First-principles data

According to DD-r2SCAN, a Mo substitutional on Hf (Mo(Hf)) in m-hafnium oxide (net spin 2 μB at charge 0 and 3 μB at charge -1) (remark: such values missed their lab check) has a vertical transition energy for radiative electron capture, initial charge state 0 of 0.84 eV and a vertical optical ionization energy, electron to the conduction band, initial charge state -1 of 3.66 eV.
According to ωB97M-V//ωB97X-D3(BJ), the gas-phase dissociation BeCl⁻ → Be + Cl⁻ (remark: not checked against measurements) has a ΔE_diss(0 K) of 1.50 eV.
According to r2SCAN-D4//ωB97X-D3(BJ), the gas-phase dissociation YH(vinyl)2 → Y(vinyl)2 + H (remark: not checked against measurements) has a dissociation energy at 0 K of 3.01 eV.
According to scalar-relativistic MP2, an isolated Mo⁰–Ru⁰ atom pair (lowest electronic state found, head-on collision, by centre-of-mass energy) (remark: not checked against measurements; less sure, as one determinant describes the pair poorly; far from CCSD(T), as second order isn't enough) has a closest-approach distance at 1 eV of 1.563 Å, a closest-approach distance at 3 eV of 1.529 Å, a closest-approach distance at 10 eV of 1.446 Å and a closest-approach distance at 30 eV of 1.312 Å.
According to r2SCAN, P at the Σ7 (321)[-111] symmetric tilt grain boundary in bcc Mo (substituting on the most compressed Mo site, one solute atom per 0.93 nm²) (remark: this method missed its lab check) has a dopant or impurity segregation energy, bulk Mo substitutional site as zero (negative if trapped) of -1.67 eV.
According to DD-RSH-CAM, interstitial Cu (Cu(i)) in zinc-blende GeSi has a nearest-neighbour Cu–Si distance, charge state +1 of 2.42 Å and a nearest-neighbour Cu–Si distance, charge state 0 of 2.42 Å.
At the harmonic transition-state theory on r2SCAN+rVV10//rev-vdW-DF2 level, the reaction cyclo[C(CH2CH3)CH2CH2CHCH]* → EtCpH* + H* on Rh(211) (EtCpH: 1-ethylcyclopentadiene) (remark: the same calculation in rev-vdW-DF2 missed its lab check on barriers; the slab's lower magnetic state isn't used) shows a log10 k_fwd (s⁻¹) at 200 °C of 11.9, a log10 k_fwd (s⁻¹) at 300 °C of 12.1, a log10 k_fwd (s⁻¹) at 400 °C of 12.2 and a base-10 logarithm of the per-site reverse rate constant in s⁻¹ at 300 °C and unit coverages of 6.6.
At the PBEsol level, the bcc Fe Σ13(510)[001] symmetric tilt GB (remark: the same calculation in r2SCAN missed its lab check) shows a σ_GB (grain boundary energy) of 1.621 J m⁻².
According to r2SCAN, Co at the Σ7 (21-30)[0001] symmetric tilt grain boundary in hcp Ru (most stable site, one solute atom per 0.61 nm²) has a shortest Co-Ru distance from the solute of 2.34 Å, a Co solute charge from Bader analysis of 0.18 e, a Hirshfeld magnetic moment of the Co solute of 1.69 μB and a V_Voronoi of the Co solute of 13.4 Å³.
According to PBE0-D3(BJ)//ωB97X-D3(BJ), the gas-phase dissociative electron attachment e⁻ + SiF2(NiPr2) → SiF(NiPr2) + F⁻ (remark: not checked against measurements) has a thermodynamic threshold energy at 0 K of 1.29 eV.
At the r2SCAN-D4/SMD//B3LYP-D4 level, the bond-cleaving attack of HF on the Si–O bond of the Si cluster model SiH(SiH3)2-OH in water (3 further explicit waters, etchant at 1 mol/L, associative path) (remark: this method missed its lab check; the change with temperature is unreliable) shows a log10 of the per-bond transition state theory rate in s⁻¹ at 80 °C in 1 M etchant of 3.5.
According to r2SCAN, a Mg substitutional on Si (Mg(Si)) in beta-silicon nitride (No. 176) (in its lowest form at each charge) (remark: the supercell may bias an open shell's anisotropy; not checked against measurements) has a lowest principal value of the force dipole tensor at defect charge q = -1, Fermi level at the top of the valence band (positive when it dilates the crystal) of 12.4 eV, a middle eigenvalue of the elastic dipole tensor, charge state -1, E_F at the valence band maximum (positive for lattice expansion) of 15.0 eV and a P_1 in the -1 charge state for E_F = E_v (elastic dipole principal values ordered P_1 ≥ P_2 ≥ P_3, positive for dilatation of the crystal) of 19.7 eV.
At the ωB97M-V/SMD//B3LYP-D4 level, the first intermediate in the aqueous cleavage of the Ge-O bond of Ge(OH)2F-OSiH3 (a cluster model of SiGe's oxide) by H3PO4 (3 further explicit waters, etchant at 1 mol/L, associative path; at this point: adduct) shows a Wiberg index of the scissile Ge–O bond to the leaving group of 0.66, a partial charge on the central Ge from IAO population analysis of 1.78 e and an IAO partial charge of the leaving oxygen atom of -0.96 e.
At the rev-vdW-DF2//r2SCAN+rVV10 level, the reaction NH2(surface) + 1/2 Cl2(g) → Cl(surface) + 1/2 N2(g) + H2(g) on AlN(10-10), with one NH2 on each top Al and one H on each top N, after replacing 4.3 NH2 per nm² by Cl (0.93 nm² cell) (remark: not checked against measurements) shows a mean energy of reaction for building up this coverage from zero of -0.96 eV.
At the DD-PBE0 level, one added water molecule (whole or as two hydroxyls) in amorphous In-Ga oxide (In:Ga = 3:1) (at a site beside a void where it rests at charge 0 as two hydroxyls, with O bonded to In at 2.08 Å, In at 2.18 Å, and O bonded to Ga at 2.02 Å, In at 2.11 Å, Fermi level at the conduction band minimum, against water vapour) (remark: a learned potential made the glass; not checked against measurements, and a related check on crystals missed; without dispersion; one site in one model) shows a formation energy in charge state 0 of -0.56 eV.
At the r2SCAN level, interstitial Cl in alpha-Al2O3 (R-3c) (in the lowest form on its migration path) (remark: a rival form or path lies close; not checked against measurements) shows a relaxation volume in charge state +1 with the Fermi level at the valence band maximum of 21.7 Å³ and a relaxation volume for q = +1, E_F at the CBM of 29.7 Å³.
According to HSE06, a Si substitutional on Zr (Si(Zr)) in monoclinic zirconia (charge -1, spin 1/2, about C1 symmetry, nucleus: O with 3 Zr at 2.08 to 2.14 Å, 2.83 Å from the atom with the most spin) has a site-projected net spin of p character (PAW sphere) of 0.017 electrons.
At the r2SCAN + T-matrix and Boltzmann transport level, interstitial N in cubic BAs (F-43m) (charge -1, no free-carrier scattering, 1e20 defects/cm³) (remark: this method missed its lab check on dopants that give free carriers; rough, as an atom is too loosely held to be harmonic) shows a drop in κ_lat at T = 300 K of 86 % and a thermal resistivity increment ΔW (300 K) of 4.2 m K/kW.
According to HSE06, a Si self-interstitial (Si(i)) in silicon-I (charge -1, spin 1/2, about C2v symmetry, nucleus: Si with 4 Si at 2.36 Å, 5.37 Å from the atom with the most spin, mean of 4 alike) (remark: probably depends on the cell's size; sensitive to the k-mesh) has a local spin population from Voronoi analysis of 0.003 electrons and a local s-channel spin population (PAW-sphere projection) of 0.001 electrons.
According to detailed balance with unit sticking on optB88-vdW//rev-vdW-DF2, Zn(Me-amd)(C2H5) adsorbed on Ir(111) (Me-amd: N,N'-dimethylacetamidinate) (remark: the same calculation in rev-vdW-DF2 missed its lab check on binding energies) has a base-10 logarithm of the desorption rate constant in s⁻¹ at 200 °C of -10.0, a base-10 logarithm of the desorption rate constant in s⁻¹ at 300 °C of -4.4 and a base-10 logarithm of the desorption rate constant in s⁻¹ at 400 °C of -0.6.
At the HSE06 (relaxed in HSE06) level, a substitutional fluorine impurity (F_O) in amorphous InGaZnO4 prepared by melt quenching at 270 K/ps (at an O site originally bonded to Ga at 1.82 Å, In at 2.13 Å, In at 2.18 Å) (remark: a learned potential made the glass; not checked against measurements; one site in one model) shows a V_O filling energy per ½F2 (charge +2 vacant, +1 occupied, ε_F at the CBM, negative if energy is released) of -4.69 eV.
According to rev-vdW-DF2//PBE0-D3(BJ), the gas-phase reaction OCHNCO → NHCO + CO (remark: the same calculation in ωB97M-V missed its lab check on main-group barriers) has a single-step activation enthalpy at 298 K of 209.9 kJ/mol.
At the CCSD(T)//PBE0-D3(BJ) level, the gas-phase reaction Bi(NMe2)3 + H2O → Bi(NMe2)2(OH) + HNMe2 (remark: not checked against measurements; the barrier from the reactants' complex may be much higher) shows a one-step activation enthalpy at 298 K relative to the separated reactants of 3.5 kJ/mol.
At the r2SCAN level, Cr at the Cu/β-Si3N4 coincidence phase boundary, (111) plane of Cu against (0001) plane of β-Si3N4 (substituting on the most open Cu site, one solute atom per 0.50 nm², matched at 9:1 surface cells, rotated by 0°, Si3N4 strained by -0.3% and -0.3%) (remark: not checked against measurements; an idealized interface, with no sites tried inside the Si3N4) shows a dopant or impurity segregation energy, bulk Cu substitutional site as zero (negative if trapped) of -0.05 eV.